Simulation summary

Within r²SCAN+rVV10, tetragonal La2 S3 in No. 122 is found to have a net spin moment of 0.00 μ_B/atom.

The (0001) facet of rhombohedral Au2 N3 Nb4 in No. 166 (slab: large) was studied in RPBE, where its E_ads(H) from RPBE equals 0.06 eV, its adsorption energy of OH calculated with the RPBE functional equals 0.77 eV and its DFT-RPBE adsorption energy of atomic hydrogen minus that of OH equals -0.70 eV.

Within r²SCAN+rVV10, the (100) facet of cubic Hg3 Mg1 Se4 in No. 215 is found to have an ionisation energy of 5.83 eV.

Within DFT (r2SCAN), trigonal Li2 Mg2 O9 W2 in No. 165 is found to have a volume per atom of 10.7 Å³/atom.